Computed values

At the DFT-PBEsol level, neutral Sn on the Pb site (Sn_Pb) in PbSnTe2 (lead tin telluride) in R3m (supercell size: 28 atoms, reference: pure elements) shows a ΔEf of 0.2 eV.
At the MGGAC level, a substitutional Sb impurity at the Te site (Sb_Te) (site 1 of 4) in Zr2HfSe2Te4 in P1 (on 1 of 16 sublattice sites) shows a DOS near EF (about ±0.4 eV) of 0.173 states/eV per atom.
According to HISS+SOC, the (0 0 1) surface of Sc2Zr2N3 (scandium zirconium nitride) in C2/m (5.4 Å slab) has a DOS near EF (about ±0.2 eV) of 0.483 states/eV per atom.
At the rMS-RPBEl level, the (1 0 0) surface of BaZn2AlSn intermetallic in I4mm (9.2 Å slab) (remark: doubtful: it includes the strain energy of another functional's geometry) shows an E_surf of 0.7 J/m2.
At the SevenNet-l3i5 (machine-learned potential) level, Fe2CoPt intermetallic in I-4m2 shows an atomic volume of 12 Å³/atom.
According to DFT-r2SCAN, the (0 0 1) surface of V4AgS8 (vanadium silver sulfide) in I-4m2 (14.4 Å slab) has a calculated VBM–CBM gap of 0.0 eV.
At the DFT-HSE06 level, the (1 1 0) surface of ordered BaSe0.5Te0.5 in P4/mmm (16.9 Å slab) shows a calculated lowest direct bandgap of 2.519 eV.
At the DFT-r2SCAN level, a substitutional Nb impurity at the Ta site (Nb_Ta) in TaMn2Ga intermetallic in Fm-3m (on 1 of 8 sublattice sites) shows a cell parameter a of 6.158 Å, a ⟨dNN⟩ (dopant site, 8-fold coordination) of 2.673 Å and an atomic volume change ΔΩ/Ω0 of 0.390 %.
At the PBEsol+D3(BJ) level, a (100) film of HgZnSe2 (about 11 Å thick ({10-10} on the underlying hexagonal axes), with Te for the outermost Se) shows an electron affinity of 4.1 eV.
According to r²SCAN+rVV10, Hf4Fe intermetallic in I4/m has a net magnetic moment μ of 0.1 μ_B/atom.
According to DFT-HSE06, the (0001) surface of Pd3NiSb8 in R-3 (11.1 Å film) has a calculated VBM–CBM gap of 0.0 eV.
According to DFT-r2SCAN, a substitutional Hf impurity at the Pb site (Hf_Pb) in PbSe2 (lead selenide) in I4/mcm (on 1 of 8 sublattice sites) has a cell parameter a of 6.425 Å, a length of lattice vector c of 7.673 Å, a ⟨dNN⟩ (dopant site, 8-fold coordination) of 2.818 Å and an atomic volume change ΔΩ/Ω0 of -3.248 %.